Computed values

1. RbMnCl3 (space group Pm-3m): r2SCAN+U mean local plus induced spin moment per Mn atom 5 μ_B
2. ZrFeP (space group Pnma): r2SCAN mean local plus induced spin moment per Fe atom 2.07 μ_B
3. Ti3MnNi2Ga3 (space group P-62m): r2SCAN mean local plus induced spin moment per Ti atom 0.17 μ_B, mean local plus induced spin moment per Mn atom 0.20 μ_B, mean local plus induced spin moment per Ni atom 0.19 μ_B
4. Cs2TlFeO4 (space group I-4): r2SCAN+U mean local plus induced spin moment per Fe atom 5 μ_B
5. delafossite CuFeO2 (space group R-3m): r2SCAN+U mean local plus induced spin moment per Fe atom 5 μ_B
6. Mn2FeGaO6 (space group P1): r2SCAN mean local plus induced spin moment per Fe atom 4.76 μ_B
7. RaVSe3 (space group Cmc2_1): r2SCAN+rVV10 mean local plus induced spin moment per V atom 1 μ_B
8. YScTi2Ge2 (space group P4mm): r2SCAN mean local plus induced spin moment per Sc atom 0.75 μ_B, mean local plus induced spin moment per Ti atom 0.86 μ_B